Relaxed structures from a DFT study of La on Ca's site next to a vacancy of Ca in CaF2 (Fm-3m)

They can include metastable forms and reference structures, such as a clean host or a free molecule. Learned potentials proposed many of the starting structures, and made any amorphous part.

A periodic cell (Ca38F80La, net moment 1 μB), relaxed in HSE06:
119
Lattice="-5.4676 8.2014 8.2014 -8.2014 8.2014 -5.4676 -8.2014 -5.4676 8.2014" pbc="T T T"
F -6.821 6.846 -4.034
Ca -8.19 5.449 -2.693
F -6.852 4.099 -1.366
F -4.121 4.107 -1.369
F -9.556 6.864 -1.358
F -9.571 9.635 -1.381
F -6.83 6.833 -1.344
Ca -8.186 2.728 0.005
Ca -2.775 2.768 -0.004
Ca -5.472 5.478 0.013
Ca -8.188 8.204 0.022
Ca -10.925 10.92 0.004
Ca -10.91 5.43 0.09
F -12.295 6.908 1.341
F -12.279 12.249 1.344
F -6.797 1.355 1.357
F -4.075 1.359 1.369
F -1.371 1.363 1.381
F -9.489 4.083 1.36
F -6.805 4.088 1.361
F -4.107 4.107 1.362
F -9.562 6.816 1.375
F -6.833 6.831 1.382
F -9.562 9.53 1.361
F -12.296 9.579 1.356
F -12.146 4.264 1.535
Ca -8.195 0.021 2.738
Ca -10.971 2.737 2.722
Ca -5.465 2.711 2.726
Ca -13.617 5.499 2.706
Ca -8.193 5.46 2.743
Ca -10.945 8.209 2.724
Ca -13.644 10.947 2.7
Ca -2.766 -0.047 2.768
F -4.078 -1.612 4.086
F -6.805 -1.288 4.09
F -4.101 1.246 4.099
F -9.571 1.37 4.107
F -6.833 1.396 4.096
F -4.071 3.977 4.082
F -9.569 4.109 4.112
F -6.823 4.092 4.085
F -15.048 6.838 4.112
F -9.613 6.834 4.092
F -6.911 6.834 4.132
F -12.311 6.851 4.097
F -15.006 9.561 4.063
F -12.312 9.582 4.096
F -9.612 9.574 4.09
F -15.005 12.318 4.074
F -12.294 12.322 4.101
F -15.043 15.018 4.111
F -12.324 1.37 4.173
F -15.025 4.12 4.164
F -12.326 4.101 4.17
Ca -5.439 5.43 5.415
Ca -8.275 8.2 5.422
Ca -16.303 10.924 5.375
Ca -10.934 0.006 5.463
Ca -5.48 0.005 5.477
Ca -13.624 2.741 5.535
Ca -8.205 2.739 5.457
Ca -16.406 5.542 5.514
Ca -10.951 5.46 5.462
Ca -13.664 8.195 5.466
Ca -10.947 10.942 5.457
F -9.579 -1.374 6.836
F -6.83 -1.301 6.828
F -9.56 1.363 6.847
F -6.833 1.397 6.822
F -6.84 4.121 6.826
F -12.309 6.835 6.832
F -9.588 6.825 6.833
F -6.897 6.842 6.827
F -17.754 7.042 6.832
F -15.061 9.563 6.81
F -12.317 9.567 6.827
F -9.597 9.573 6.833
F -15.072 12.32 6.815
F -6.933 -3.916 6.931
F -12.287 1.363 6.854
F -15.045 4.11 6.856
F -12.292 4.105 6.856
F -9.573 4.092 6.851
F -15.032 6.843 6.859
F -17.8 9.921 6.868
F -17.813 11.873 6.883
Ca -8.201 -0.011 8.19
Ca -10.928 2.722 8.211
Ca -8.243 5.441 8.19
Ca -13.671 5.464 8.215
Ca -10.94 8.194 8.198
Ca -16.376 8.24 8.286
F -12.289 1.373 9.515
F -12.288 4.082 9.513
F -17.752 6.747 9.548
F -9.587 -1.384 9.57
F -9.541 1.346 9.603
F -15.028 4.104 9.583
F -9.543 4.103 9.61
F -15.028 6.845 9.583
F -12.306 6.825 9.566
F -9.574 6.832 9.564
F -14.953 9.583 9.559
F -20.603 9.389 9.673
F -17.606 9.406 9.736
Ca -11.006 0.029 10.923
Ca -11.019 5.427 10.922
Ca -16.391 5.453 10.939
Ca -19.072 8.173 10.906
La -21.811 10.944 10.879
Ca -13.65 2.727 10.988
F -12.466 1.183 12.155
F -12.468 4.26 12.159
F -15.114 4.095 12.331
F -17.75 6.822 12.302
F -15.024 6.848 12.294
Ca -13.646 5.501 13.613
F -15.101 4.106 15.024

A periodic cell (Ca38F80La, charge -1), relaxed in HSE06:
119
Lattice="-5.4676 8.2014 8.2014 -8.2014 8.2014 -5.4676 -8.2014 -5.4676 8.2014" pbc="T T T"
F -6.817 6.836 -4.038
Ca -8.197 5.419 -2.686
F -6.793 4.098 -1.362
F -4.093 4.109 -1.368
F -9.565 6.813 -1.38
F -9.562 9.529 -1.376
F -6.83 6.826 -1.345
Ca -8.171 2.725 0.006
Ca -2.759 2.784 0.004
Ca -10.974 5.413 0
Ca -5.452 5.479 0.026
Ca -8.2 8.18 0.017
Ca -10.93 10.911 0.003
F -6.783 1.363 1.364
F -4.069 1.364 1.364
F -1.363 1.375 1.374
F -9.502 4.084 1.355
F -6.799 4.1 1.367
F -4.09 4.106 1.368
F -9.575 6.821 1.362
F -6.835 6.828 1.378
F -12.312 6.904 1.355
F -9.565 9.53 1.362
F -12.309 9.577 1.372
F -12.294 12.245 1.36
F -12.165 4.253 1.525
Ca -8.196 0.016 2.719
Ca -10.97 2.735 2.69
Ca -5.452 2.739 2.73
Ca -13.614 5.507 2.7
Ca -8.212 5.464 2.722
Ca -10.954 8.203 2.714
Ca -13.677 10.95 2.734
Ca -2.769 -0.022 2.777
F -6.83 -1.281 4.1
F -4.118 -1.314 4.117
F -9.571 1.372 4.086
F -6.836 1.409 4.09
F -4.1 1.364 4.095
F -4.089 4.033 4.103
F -9.578 4.112 4.09
F -6.836 4.104 4.083
F -15.037 6.828 4.107
F -9.614 6.837 4.089
F -6.915 6.839 4.121
F -12.307 6.853 4.102
F -15.036 9.568 4.097
F -12.316 9.583 4.101
F -9.612 9.57 4.086
F -15.035 12.317 4.101
F -12.296 12.314 4.106
F -15.033 15.027 4.101
F -12.322 1.368 4.168
F -15.019 4.101 4.165
F -12.328 4.101 4.167
Ca -8.212 2.746 5.443
Ca -5.437 5.44 5.407
Ca -8.27 8.202 5.418
Ca -10.926 0.01 5.455
Ca -5.478 0.034 5.466
Ca -13.624 2.734 5.533
Ca -16.399 5.511 5.52
Ca -10.954 5.462 5.456
Ca -13.674 8.212 5.474
Ca -16.436 10.925 5.511
Ca -10.935 10.939 5.463
F -17.613 9.418 6.694
F -17.617 12.443 6.682
F -9.57 -1.368 6.835
F -6.831 -1.283 6.828
F -12.292 1.36 6.848
F -9.563 1.366 6.799
F -6.843 1.418 6.831
F -9.576 4.099 6.8
F -6.843 4.129 6.827
F -15.029 6.836 6.843
F -12.306 6.834 6.835
F -9.586 6.829 6.83
F -6.896 6.846 6.818
F -14.958 9.572 6.842
F -12.262 9.561 6.83
F -9.568 9.576 6.834
F -14.96 12.277 6.847
F -6.939 -3.905 6.94
F -15.036 4.099 6.861
F -12.298 4.107 6.85
F -17.776 6.77 6.859
Ca -8.201 0.014 8.204
Ca -10.933 2.726 8.201
Ca -8.245 5.421 8.198
Ca -13.664 5.47 8.229
Ca -16.425 8.246 8.207
Ca -10.928 8.188 8.208
F -12.293 1.376 9.527
F -9.574 1.368 9.505
F -12.295 4.092 9.525
F -9.577 4.084 9.502
F -9.561 -1.376 9.576
F -15.037 4.095 9.581
F -17.767 6.751 9.567
F -15.029 6.833 9.574
F -12.292 6.837 9.567
F -9.549 6.828 9.567
F -14.961 9.576 9.555
F -20.602 9.39 9.672
F -17.62 9.409 9.726
Ca -16.391 5.457 10.925
Ca -19.072 8.168 10.9
La -21.811 10.939 10.879
Ca -10.927 0.051 10.984
Ca -13.632 2.735 10.983
Ca -10.937 5.42 10.98
F -12.457 1.219 12.172
F -12.463 4.26 12.173
F -15.114 4.103 12.329
F -17.752 6.82 12.307
F -15.034 6.85 12.289
Ca -13.638 5.513 13.611
F -15.091 4.107 15.022

A periodic cell (Ca38F80La, net moment 1 μB), relaxed in DD-r2SCAN (45.6% exact exchange):
119
Lattice="-5.4035 8.1053 8.1053 -8.1053 8.1053 -5.4035 -8.1053 -5.4035 8.1053" pbc="T T T"
F -6.746 6.758 -3.978
Ca -8.117 5.38 -2.656
F -9.456 9.451 -1.366
F -6.803 4.062 -1.341
F -4.082 4.075 -1.349
F -9.444 6.769 -1.322
F -6.755 6.759 -1.327
Ca -8.097 2.706 0.01
Ca -2.74 2.754 0.001
Ca -5.403 5.426 0.027
Ca -8.078 8.123 0.026
Ca -10.791 10.787 -0.003
Ca -10.738 5.443 0.126
F -6.728 1.365 1.34
F -12.137 6.852 1.329
F -9.444 9.44 1.349
F -12.157 9.471 1.343
F -12.139 12.105 1.335
F -4.03 1.35 1.354
F -1.364 1.357 1.366
F -9.371 4.069 1.358
F -6.724 4.058 1.353
F -4.052 4.068 1.354
F -9.425 6.778 1.387
F -6.741 6.766 1.375
F -12.008 4.235 1.469
Ca -2.731 -0.041 2.739
Ca -8.125 0.052 2.689
Ca -10.849 2.719 2.676
Ca -5.398 2.696 2.696
Ca -8.082 5.413 2.729
Ca -13.455 5.451 2.672
Ca -10.809 8.141 2.706
Ca -13.49 10.825 2.675
F -4.038 -1.622 4.041
F -6.738 -1.241 4.02
F -4.055 1.241 4.049
F -9.469 1.377 4.044
F -6.758 1.395 4.049
F -4.036 3.949 4.044
F -6.748 4.053 4.045
F -14.862 6.755 4.047
F -12.152 6.781 4.046
F -14.831 9.438 4.015
F -9.485 9.48 4.048
F -14.847 12.156 4.044
F -12.183 1.366 4.117
F -14.838 4.077 4.114
F -12.18 4.066 4.099
F -9.459 4.076 4.076
F -9.49 6.768 4.055
F -6.811 6.77 4.091
F -12.162 9.484 4.051
F -12.162 12.186 4.06
F -14.879 14.839 4.076
Ca -16.136 10.731 5.334
Ca -10.809 0.02 5.395
Ca -5.421 0.022 5.41
Ca -8.115 2.719 5.396
Ca -10.819 5.407 5.402
Ca -5.369 5.37 5.354
Ca -16.216 5.462 5.444
Ca -13.495 8.107 5.398
Ca -8.168 8.118 5.364
Ca -10.817 10.832 5.398
Ca -13.467 2.713 5.466
F -17.453 9.439 6.649
F -9.469 -1.348 6.748
F -6.746 -1.279 6.732
F -9.453 1.359 6.736
F -6.757 1.388 6.743
F -12.161 6.766 6.745
F -14.804 9.475 6.733
F -12.143 9.472 6.746
F -15.008 12.179 6.748
F -6.84 -3.854 6.836
F -12.147 1.358 6.779
F -14.865 4.071 6.77
F -12.15 4.069 6.764
F -9.465 4.055 6.808
F -6.766 4.08 6.758
F -17.564 6.776 6.765
F -14.862 6.782 6.755
F -9.472 6.756 6.762
F -6.825 6.758 6.752
F -9.468 9.479 6.754
F -17.828 11.351 7.023
Ca -8.107 -0.004 8.082
Ca -10.808 2.698 8.118
Ca -13.527 5.425 8.101
Ca -8.148 5.376 8.119
Ca -10.811 8.127 8.089
Ca -16.23 8.154 8.136
F -12.139 1.372 9.423
F -9.433 1.357 9.409
F -12.153 4.069 9.387
F -17.552 6.689 9.446
F -12.186 6.792 9.425
F -14.809 9.493 9.436
F -9.459 -1.35 9.455
F -14.844 4.07 9.469
F -14.863 6.78 9.456
F -9.477 6.769 9.45
F -9.444 4.071 9.612
F -20.356 9.275 9.554
F -17.427 9.327 9.604
Ca -10.93 5.448 10.743
La -21.551 10.82 10.747
Ca -10.828 0.035 10.832
Ca -16.196 5.41 10.805
Ca -18.851 8.08 10.778
Ca -13.471 2.709 10.86
F -12.297 1.199 12.034
F -12.273 4.237 12.016
F -14.852 6.787 12.143
F -14.911 4.063 12.181
F -17.545 6.753 12.165
Ca -13.486 5.455 13.448
F -14.919 4.077 14.84

A periodic cell (Ca38F80La, charge -1), relaxed in DD-r2SCAN (45.6% exact exchange):
119
Lattice="-5.4035 8.1053 8.1053 -8.1053 8.1053 -5.4035 -8.1053 -5.4035 8.1053" pbc="T T T"
F -6.734 6.746 -3.985
Ca -8.105 5.355 -2.653
F -4.051 4.06 -1.351
F -9.456 6.735 -1.36
F -9.452 9.418 -1.359
F -6.719 4.048 -1.342
F -6.754 6.745 -1.329
Ca -8.081 2.692 0.009
Ca -2.731 2.748 0.006
Ca -10.847 5.353 0.003
Ca -5.393 5.413 0.027
Ca -8.107 8.084 0.018
Ca -10.805 10.781 0.004
F -4.027 1.346 1.349
F -9.397 4.037 1.343
F -9.466 6.742 1.349
F -12.168 6.822 1.341
F -9.456 9.419 1.349
F -12.154 12.095 1.347
F -6.711 1.346 1.35
F -1.356 1.361 1.363
F -6.726 4.051 1.353
F -4.047 4.056 1.355
F -6.759 6.748 1.363
F -12.169 9.462 1.358
F -12.029 4.201 1.509
Ca -8.104 0.015 2.689
Ca -2.738 -0.022 2.745
Ca -10.843 2.702 2.665
Ca -5.393 2.704 2.699
Ca -13.459 5.446 2.675
Ca -8.12 5.398 2.692
Ca -10.827 8.106 2.685
Ca -13.521 10.817 2.705
F -4.055 1.347 4.049
F -9.463 1.355 4.043
F -6.76 1.388 4.045
F -9.47 4.062 4.046
F -6.762 4.05 4.035
F -9.502 6.754 4.042
F -9.501 9.457 4.04
F -6.753 -1.269 4.051
F -4.073 -1.3 4.071
F -12.18 1.35 4.12
F -4.044 3.983 4.054
F -14.84 4.06 4.122
F -12.186 4.052 4.118
F -14.864 6.749 4.061
F -12.164 6.774 4.06
F -6.835 6.755 4.072
F -14.861 9.456 4.053
F -12.173 9.468 4.055
F -14.862 12.171 4.056
F -12.157 12.166 4.061
F -14.864 14.845 4.059
Ca -8.082 -2.654 5.348
Ca -5.38 5.368 5.346
Ca -10.803 0.007 5.394
Ca -5.417 0.032 5.404
Ca -8.12 2.711 5.383
Ca -10.828 5.397 5.396
Ca -13.517 8.115 5.413
Ca -8.176 8.104 5.356
Ca -16.245 10.797 5.447
Ca -10.81 10.809 5.402
Ca -13.468 2.7 5.47
Ca -16.211 5.445 5.457
F -17.413 9.308 6.621
F -17.416 12.296 6.609
F -9.455 1.35 6.725
F -9.468 4.049 6.725
F -6.766 4.074 6.75
F -6.822 6.754 6.733
F -9.462 -1.352 6.758
F -6.756 -1.268 6.751
F -12.151 1.341 6.77
F -6.768 1.397 6.753
F -14.863 4.05 6.781
F -12.157 4.059 6.773
F -17.571 6.692 6.779
F -9.476 6.748 6.752
F -14.855 6.756 6.766
F -12.164 6.753 6.758
F -12.124 9.448 6.753
F -14.789 9.459 6.764
F -9.46 9.461 6.758
F -14.792 12.133 6.77
F -6.854 -3.849 6.853
Ca -8.109 0.013 8.11
Ca -10.808 2.693 8.108
Ca -13.507 5.405 8.133
Ca -8.152 5.357 8.105
Ca -16.236 8.145 8.114
Ca -10.805 8.091 8.114
F -9.464 1.35 9.399
F -12.153 1.358 9.418
F -12.155 4.043 9.416
F -9.469 4.036 9.397
F -14.793 9.463 9.448
F -9.453 -1.361 9.465
F -14.864 4.045 9.468
F -17.56 6.671 9.456
F -9.442 6.747 9.457
F -14.857 6.752 9.463
F -12.151 6.756 9.458
F -20.357 9.264 9.553
F -17.422 9.299 9.614
La -21.554 10.808 10.748
Ca -16.203 5.392 10.799
Ca -18.853 8.065 10.779
Ca -10.803 0.045 10.855
Ca -13.479 2.701 10.852
Ca -10.813 5.359 10.851
F -12.314 1.204 12.034
F -12.32 4.206 12.035
F -14.864 6.77 12.145
F -14.937 4.053 12.184
F -17.547 6.736 12.167
F -14.923 4.064 14.84

A periodic cell (Ca38F80La, net moment 1 μB), relaxed in r2SCAN:
119
Lattice="-5.4383 8.1575 8.1575 -8.1575 8.1575 -5.4383 -8.1575 -5.4383 8.1575" pbc="T T T"
F -6.774 6.802 -4.011
Ca -8.148 5.422 -2.678
F -6.811 4.08 -1.356
F -4.099 4.089 -1.36
F -9.52 9.58 -1.372
F -9.511 6.823 -1.349
F -6.798 6.802 -1.338
Ca -8.144 2.717 0.006
Ca -2.761 2.759 -0.002
Ca -5.446 5.452 0.014
Ca -8.15 8.162 0.021
Ca -10.869 10.868 0.003
Ca -10.861 5.396 0.084
F -12.23 6.868 1.336
F -12.232 9.529 1.348
F -12.216 12.188 1.34
F -6.766 1.351 1.351
F -4.056 1.353 1.362
F -1.369 1.368 1.379
F -9.447 4.063 1.355
F -6.774 4.07 1.355
F -4.089 4.09 1.359
F -9.516 6.784 1.367
F -6.801 6.797 1.373
F -9.514 9.487 1.354
F -12.096 4.229 1.52
Ca -8.152 0.022 2.725
Ca -10.912 2.725 2.711
Ca -5.437 2.701 2.713
Ca -8.153 5.433 2.727
Ca -13.544 5.474 2.695
Ca -10.888 8.168 2.709
Ca -13.574 10.89 2.688
Ca -2.752 -0.039 2.754
F -14.928 9.515 4.044
F -4.064 -1.574 4.07
F -6.773 -1.285 4.068
F -4.078 1.261 4.078
F -12.255 1.366 4.149
F -9.519 1.365 4.087
F -6.796 1.387 4.077
F -4.052 3.972 4.061
F -14.938 4.111 4.148
F -12.259 4.083 4.147
F -9.52 4.09 4.09
F -6.789 4.07 4.063
F -14.968 6.807 4.091
F -12.243 6.818 4.079
F -9.561 6.799 4.07
F -6.872 6.799 4.106
F -12.247 9.532 4.075
F -9.56 9.526 4.068
F -14.927 12.258 4.053
F -12.232 12.256 4.08
F -14.967 14.938 4.093
Ca -10.875 0.009 5.437
Ca -5.449 0.005 5.446
Ca -8.162 2.726 5.43
Ca -10.892 5.435 5.435
Ca -5.413 5.405 5.385
Ca -13.593 8.155 5.439
Ca -8.232 8.16 5.393
Ca -16.222 10.873 5.353
Ca -10.889 10.886 5.43
Ca -13.552 2.73 5.507
Ca -16.32 5.516 5.486
F -9.527 -1.362 6.802
F -6.795 -1.293 6.794
F -12.223 1.359 6.819
F -9.51 1.36 6.813
F -6.798 1.389 6.788
F -14.967 4.093 6.818
F -12.227 4.087 6.823
F -9.524 4.074 6.812
F -6.804 4.098 6.791
F -14.955 6.814 6.825
F -12.245 6.801 6.798
F -9.537 6.794 6.799
F -6.863 6.799 6.779
F -17.663 7.007 6.799
F -14.984 9.517 6.778
F -12.251 9.519 6.792
F -9.545 9.525 6.799
F -17.711 9.868 6.84
F -17.708 11.889 6.837
F -14.984 12.251 6.782
F -6.879 -3.893 6.878
Ca -8.159 -0.006 8.149
Ca -8.199 5.414 8.147
Ca -10.871 2.712 8.168
Ca -13.6 5.44 8.173
Ca -16.293 8.206 8.242
Ca -10.883 8.152 8.158
F -9.538 -1.366 9.523
F -12.229 1.372 9.469
F -14.951 4.085 9.531
F -12.228 4.062 9.468
F -17.657 6.722 9.497
F -14.95 6.814 9.533
F -12.241 6.791 9.518
F -9.524 6.795 9.518
F -14.88 9.538 9.514
F -9.493 1.346 9.556
F -9.496 4.081 9.553
F -20.476 9.343 9.604
F -17.527 9.374 9.676
La -21.689 10.889 10.816
Ca -10.949 0.04 10.868
Ca -13.581 2.716 10.927
Ca -16.306 5.429 10.88
Ca -10.956 5.394 10.871
Ca -18.971 8.132 10.851
F -12.39 1.198 12.103
F -12.393 4.225 12.109
F -17.657 6.788 12.24
F -14.948 6.815 12.229
F -15.03 4.077 12.262
Ca -13.576 5.476 13.541
F -15.024 4.096 14.935

A periodic cell (Ca38F80La, charge -1), relaxed in r2SCAN:
119
Lattice="-5.4383 8.1575 8.1575 -8.1575 8.1575 -5.4383 -8.1575 -5.4383 8.1575" pbc="T T T"
F -6.774 6.787 -4.011
Ca -8.158 5.389 -2.67
F -6.762 4.074 -1.351
F -4.077 4.086 -1.359
F -9.518 6.777 -1.369
F -9.514 9.479 -1.366
F -6.797 6.788 -1.337
Ca -8.133 2.709 0.009
Ca -2.749 2.767 0.007
Ca -10.919 5.384 0.003
Ca -5.428 5.448 0.028
Ca -8.16 8.135 0.019
Ca -10.875 10.851 0.005
F -12.247 6.864 1.349
F -6.754 1.354 1.359
F -4.053 1.355 1.358
F -1.365 1.371 1.373
F -9.459 4.062 1.35
F -6.77 4.077 1.362
F -4.073 4.083 1.364
F -9.528 6.785 1.358
F -6.802 6.791 1.372
F -12.248 9.524 1.367
F -9.518 9.48 1.358
F -12.233 12.178 1.355
F -12.113 4.221 1.511
Ca -8.156 0.014 2.706
Ca -10.915 2.719 2.679
Ca -5.428 2.722 2.717
Ca -8.172 5.433 2.709
Ca -13.544 5.477 2.69
Ca -10.897 8.158 2.702
Ca -13.609 10.888 2.723
Ca -2.756 -0.023 2.763
F -6.796 -1.279 4.078
F -4.099 -1.311 4.097
F -12.256 1.36 4.145
F -9.523 1.363 4.068
F -6.803 1.397 4.071
F -4.081 1.355 4.075
F -4.07 4.011 4.081
F -14.933 4.088 4.148
F -12.262 4.077 4.143
F -9.53 4.089 4.072
F -6.804 4.078 4.062
F -14.96 6.792 4.087
F -12.243 6.816 4.084
F -9.563 6.798 4.068
F -6.878 6.8 4.098
F -14.958 9.516 4.079
F -12.252 9.528 4.081
F -9.562 9.518 4.066
F -14.959 12.248 4.083
F -12.235 12.244 4.086
F -14.96 14.939 4.085
Ca -10.871 0.007 5.429
Ca -5.452 0.031 5.439
Ca -8.172 2.729 5.417
Ca -10.898 5.432 5.43
Ca -5.413 5.407 5.38
Ca -13.605 8.167 5.447
Ca -8.229 8.156 5.39
Ca -10.88 10.878 5.436
Ca -13.554 2.718 5.506
Ca -16.315 5.481 5.492
Ca -16.353 10.866 5.485
F -17.533 9.377 6.672
F -17.536 12.366 6.659
F -9.522 -1.361 6.802
F -6.798 -1.281 6.794
F -12.229 1.35 6.814
F -9.516 1.359 6.769
F -6.811 1.405 6.797
F -14.959 4.076 6.825
F -12.235 4.085 6.816
F -9.529 4.076 6.769
F -6.81 4.1 6.793
F -17.685 6.738 6.823
F -14.952 6.8 6.81
F -12.243 6.796 6.802
F -9.537 6.791 6.796
F -6.865 6.797 6.775
F -14.887 9.519 6.808
F -12.203 9.508 6.796
F -9.521 9.523 6.801
F -14.889 12.211 6.814
F -6.888 -3.888 6.887
Ca -8.161 0.012 8.163
Ca -10.877 2.711 8.16
Ca -13.595 5.44 8.186
Ca -8.204 5.39 8.158
Ca -10.874 8.142 8.166
Ca -16.343 8.201 8.166
F -9.514 -1.368 9.527
F -12.232 1.367 9.481
F -9.526 1.359 9.462
F -14.959 4.071 9.529
F -12.234 4.069 9.478
F -9.53 4.061 9.459
F -17.674 6.717 9.517
F -14.954 6.797 9.525
F -12.23 6.798 9.519
F -9.503 6.79 9.519
F -14.89 9.524 9.508
F -20.479 9.338 9.606
F -17.541 9.367 9.669
Ca -18.973 8.121 10.847
La -21.692 10.878 10.817
Ca -10.873 0.049 10.927
Ca -13.563 2.719 10.925
Ca -16.307 5.427 10.869
Ca -10.882 5.39 10.923
F -12.386 1.22 12.119
F -12.391 4.226 12.119
F -17.66 6.781 12.245
F -14.958 6.812 12.224
F -15.032 4.079 12.262
Ca -13.57 5.482 13.539
F -15.017 4.092 14.934

A periodic cell (Ca38F80La, net moment 1 μB), relaxed in HSEsol:
119
Lattice="-5.3992 8.0988 8.0988 -8.0988 8.0988 -5.3992 -8.0988 -5.3992 8.0988" pbc="T T T"
F -6.73 6.757 -3.982
Ca -8.089 5.384 -2.658
F -4.07 4.06 -1.351
F -9.452 9.507 -1.362
F -6.764 4.051 -1.347
F -9.442 6.773 -1.339
F -6.749 6.753 -1.328
Ca -8.086 2.698 0.005
Ca -2.742 2.738 -0.002
Ca -5.406 5.413 0.014
Ca -8.09 8.104 0.021
Ca -10.789 10.789 0.002
Ca -10.78 5.363 0.085
F -6.717 1.342 1.341
F -9.377 4.036 1.345
F -6.725 4.041 1.345
F -4.059 4.059 1.348
F -12.142 6.821 1.327
F -9.444 9.42 1.344
F -12.143 9.461 1.338
F -12.127 12.099 1.329
F -4.028 1.343 1.352
F -1.36 1.356 1.369
F -9.446 6.737 1.357
F -6.751 6.749 1.363
F -12.003 4.207 1.512
Ca -8.094 0.023 2.705
Ca -2.734 -0.04 2.736
Ca -10.834 2.706 2.691
Ca -5.398 2.682 2.693
Ca -13.448 5.436 2.676
Ca -8.094 5.395 2.708
Ca -10.809 8.11 2.69
Ca -13.474 10.812 2.667
F -4.034 -1.562 4.04
F -6.725 -1.274 4.038
F -4.049 1.254 4.048
F -6.747 1.378 4.046
F -4.023 3.943 4.031
F -6.741 4.041 4.034
F -12.155 6.77 4.05
F -9.492 6.751 4.041
F -14.818 9.445 4.013
F -12.158 9.465 4.046
F -9.491 9.458 4.039
F -14.818 12.171 4.023
F -12.168 1.356 4.12
F -9.451 1.357 4.058
F -14.834 4.077 4.117
F -12.172 4.054 4.117
F -9.451 4.06 4.061
F -14.86 6.757 4.062
F -6.822 6.751 4.078
F -12.143 12.169 4.051
F -14.859 14.833 4.063
Ca -5.374 5.365 5.347
Ca -16.1 10.794 5.309
Ca -10.798 0.009 5.397
Ca -5.409 0.007 5.406
Ca -8.104 2.707 5.391
Ca -10.814 5.395 5.396
Ca -16.203 5.476 5.447
Ca -13.495 8.096 5.4
Ca -8.172 8.101 5.355
Ca -10.81 10.809 5.391
Ca -13.455 2.711 5.468
F -6.746 -1.282 6.744
F -6.748 1.38 6.739
F -6.756 4.07 6.742
F -9.469 6.745 6.75
F -12.156 6.752 6.749
F -6.814 6.754 6.735
F -17.535 6.95 6.75
F -14.876 9.447 6.728
F -12.163 9.451 6.743
F -14.879 12.164 6.732
F -6.839 -3.861 6.837
F -9.46 -1.352 6.752
F -12.135 1.349 6.77
F -9.442 1.35 6.764
F -9.455 4.045 6.764
F -14.858 4.064 6.77
F -12.139 4.058 6.774
F -14.847 6.765 6.775
F -9.477 9.457 6.75
F -17.584 9.82 6.79
F -17.587 11.751 6.794
Ca -8.099 -0.006 8.089
Ca -10.792 2.692 8.11
Ca -13.502 5.401 8.114
Ca -8.14 5.376 8.088
Ca -10.805 8.094 8.098
Ca -16.174 8.143 8.182
F -12.14 1.361 9.399
F -12.139 4.035 9.399
F -17.53 6.673 9.43
F -12.153 6.744 9.449
F -9.455 6.746 9.448
F -14.772 9.469 9.444
F -9.469 -1.358 9.453
F -9.423 1.335 9.486
F -14.843 4.056 9.462
F -9.427 4.054 9.487
F -14.841 6.764 9.464
F -20.339 9.272 9.545
F -17.396 9.3 9.61
La -21.537 10.811 10.743
Ca -10.869 0.035 10.788
Ca -13.483 2.697 10.848
Ca -16.188 5.389 10.802
Ca -10.878 5.36 10.79
Ca -18.835 8.073 10.773
F -12.305 1.184 12.011
F -12.308 4.203 12.015
F -14.841 6.767 12.141
F -14.922 4.048 12.175
F -17.531 6.739 12.152
Ca -13.478 5.438 13.444
F -14.915 4.063 14.831
